{"formula": "TiRh4Al5", "sg": "P4/mmm", "case": "-0.75% biaxial strain in the (001) plane", "xc": "r²SCAN", "volume [A^3/atom]": 14}
{"formula": "Ge₅C₃", "sg": "P4̄3m, #215", "xc": "GFN1-xTB (tight binding)", "G_VRH [GPa]": 68.12, "Young's modulus (Voigt–Reuss–Hill average) [GPa]": 172.0, "C11 [GPa]": 193.1, "C12 [GPa]": 84.33, "C44 [GPa]": 79.20, "polycrystalline Poisson's ratio ν (Hill average)": 0.262}
{"formula": "BaCoC₂O₆", "sg": "R3̄m, #166", "xc": "MACE-MPA-0 (machine-learned potential)", "wavenumber of the lowest-lying optical phonon at the Brillouin zone centre (negative if imaginary) [cm^-1]": -107.8}
{"formula": "Sn₆N₆TeS₂", "sg": "P3̄1m, #162", "xc": "HSE", "formation energy per atom [eV atom⁻¹]": 0.4}
{"formula": "tantala", "sg": "C2/m, #12", "case": "+3% shear strain between [001] and [010]", "xc": "r²SCAN", "remark": "doubtful: it relaxed to a cell whose proportions differ from the given one's by over 8%", "onset energy of strong light absorption (abs. coeff. 10/μm) [eV]": 4.252, "R(589 nm) [%]": 11.28, "refractive index n (λ = 589 nm)": 2.011, "589 nm extinction coefficient": 0.000, "refractive index n (λ = 193 nm)": 2.281, "193 nm extinction coefficient": 1.110, "measured": "unstrained Ta2O5 (phase not stated): refractive index = 2.24 (single crystal, at 514.5 nm)"}
{"formula": "Rb₂AgBiBr₆", "sg": "Fm3̄m, #225", "case": "-1% uniaxial strain along [111]", "xc": "r²SCAN", "volume [A^3/atom]": 36}
{"formula": "C₈H₁₀N₁₄O₄", "sg": "P1̄, #2", "xc": "OFR2", "calculated bandgap [eV]": 2.2}
{"formula": "Ti7Fe4Co2", "sg": "C2/m", "case": "at 12 GPa", "xc": "GGA-PBEsol", "maximum distance from Fe to its first-shell neighbors [Å]": 2.875, "relative volume variation [%]": -6.184}
{"formula": "Ti₂AuAg", "sg": "I4/mmm, #139", "xc": "AM05", "near-Fermi-level density of states (DOS, window half-width ≈ 0.2 eV) [states/eV per atom]": 1.317, "mean Fermi velocity ⟨vF⟩ [10⁵ m/s]": 3.722}
{"formula": "ordered Hf₀.₅Zr₀.₅IrCoIn", "sg": "P4̄m2, #115", "xc": "PBEsol+SOC", "near-Fermi-level density of states (DOS, window half-width ≈ 0.2 eV) [states/eV per atom]": 0.391, "largest on-site spin moment [Bohr magnetons]": 0.964, "magnitude of the largest atomic orbital magnetic moment [Bohr magnetons]": 0.026}
{"formula": "Ag₂Bi₂ZrO₄Se₂", "sg": "I4/mmm, #139", "case": "+1.5% biaxial strain in the (001) plane", "xc": "DFT-LDA", "calculated bandgap [eV]": 0.4}
{"formula": "SrPbW2O8", "sg": "I-4", "xc": "PET-MAD-S 1.6 (machine-learned potential)", "wavenumber of the lowest-lying optical phonon at the Brillouin zone centre (negative if imaginary) [cm^-1]": 62.03}